Compound, Symmetry, Case, Theory, Distance between the film's outermost nuclei other than H [Å], Shortest distance between two atoms other than H [Å]
diamond cubic elemental silicon(111) surface, "Fd-3m, cubic", "6.3 Å film, hydrogen-capped", DFT (r2SCAN), 3.869, 2.347